crystal & space group & case & theory & remark & result \\
\hline
cubic tantalum carbide (TaC) & #225 & freestanding 0.39 nm thick membrane with (111) surface orientation, made, 3 atomic planes, both outermost planes Ta, [10-1] transport at 300 K & PBEsol on rescaled r2SCAN geometries & not checked against measurements & width-normalized ballistic conductance at ΔE_F = -0.2 eV 6.36 G₀/nm; width-normalized ballistic conductance at ΔE_F = -0.1 eV 5.75 G₀/nm; width-normalized ballistic conductance at ΔE_F = +0.1 eV 5.32 G₀/nm; width-normalized ballistic conductance at ΔE_F = +0.2 eV 4.54 G₀/nm \\
hexagonal vanadium disilicide (VSi2) & #180 & freestanding 0.41 nm thick membrane with (10-11) surface orientation, made, 9 atomic planes thick, silicon outermost on each side, initially 0.60 Å from the silicon plane beneath, conduction along [11-2-3] at 300 K & PBEsol on rescaled r2SCAN geometries & not checked against measurements; very sensitive to the Fermi level & conductance per unit width in the ballistic limit 1.08 G₀/nm; ballistic conductance per unit area 0.206 ×10¹⁵ S/m²; bulk-normalized ballistic conductance per area 0.440; (σ/τ)/(σ/τ)_bulk at equal constant τ 0.182; percentage of ballistic conductance carried by majority-spin electrons 47 % \\
Al2Sc & Fd-3m & free-standing 1.53 nm thick (111) film, 13 atomic layers, both faces Al-terminated and cut 1.64 Å above the next Sc layer, 300 K, current along [1-21] & r2SCAN & not checked against measurements & width-normalized ballistic conductance at ΔE_F = -0.2 eV 10.3 G₀/nm; width-normalized ballistic conductance at ΔE_F = -0.1 eV 8.93 G₀/nm; width-normalized ballistic conductance at ΔE_F = +0.1 eV 7.97 G₀/nm; width-normalized ballistic conductance at ΔE_F = +0.2 eV 6.72 G₀/nm \\
cubic platinum (Pt) & #225 & freestanding 1.13 nm thick membrane with (111) surface orientation, made, 5 layers of atoms, upper face decorated with ordered chlorine adatoms (7.5 nm⁻²), J ∥ [1-21], T = 300 K & r2SCAN on rescaled PBEsol geometries & not checked against measurements; the adsorbed atoms are so close that they probably repel and overlap & conductance per unit width in the ballistic limit 21.6 G₀/nm; ballistic conductance per unit area 1.47 ×10¹⁵ S/m²; bulk-normalized ballistic conductance per area 0.715; (σ/τ)/(σ/τ)_bulk at equal constant τ 0.476; ballistic conductance ratio G/G_clean (same crystallographic direction) 0.833 \\